First-principles data

[HSE06@PBE] Zn₂PI (space group R3m, no. 160), (112̄0)-oriented surface, slab thickness = 6.0 Å: ionization potential = 6.2 eV
[GGA-PBEsol] PdCoFe₂ (space group P4/mmm, no. 123), (110)-oriented surface, slab thickness = 7.6 Å: density of states within about 0.2 eV of the Fermi level = 0.904 states/eV per atom, largest spin moment on one atom = 2.952 μB
[GGA-PBEsol] V₂Hf₂CN₃ (space group C2/m, no. 12), (010)-oriented surface, slab thickness = 4.6 Å: surface energy = 2.9 J/m2
[r²SCAN+D3(BJ)] BiSbTe₃ (space group P2/m, no. 10), isolated sheet, 1-layer: ionization potential = 5.3 eV